Computed values

Formula	Symmetry	Case	Theory	Result
Ag5Pt7	P2/m	Pt_Ag (q = 0) (next to 8 Ag and 4 Pt), 24-atom cell	DFT (PBEsol)	density of states N(E) averaged over approximately E_F ± 0.4 eV 0.932 states/eV per atom
NaCdSbS3	C2/c	neutral S vacancy (6-fold site), 24-atom cell	r²SCAN+SOC	calculated widest band gap in the vicinity of the Fermi level 0.890 eV; calculated HOMO-LUMO gap 0.890 eV
Co12Mo2TiW	P-6m2	Ta_Mo, 1 in 6	HSE06 hybrid DFT	density of states N(E) averaged over approximately E_F ± 0.4 eV 0.435 states/eV per atom
ordered Hf0.5Zr0.5Au	P4mm	O_i (q = 0), 32-atom cell, from the pure elements	MACE-MPA-0 (machine-learned potential)	defect formation enthalpy ΔH_f -4.5 eV